Computed values

GdCo5 [P6/mmm] by DFT-PBEsol → lattice constant a 4.836 Å, lattice constant c 3.907 Å, density 9.482 g/cm³, mean distance to the nearest neighbour 2.466 Å, mean distance from Co to its 6 nearest neighbours 2.405 Å [experiment: a = 4.979, c = 3.972 Å (CaCu5 type), density 8.828 g/cm³ (CaCu5 type, X-ray density)]
SnGeSi(010) [Cm, #8], hydrogen-terminated film, 4.2 Å thick by rVV10 → ionization potential 5.0 eV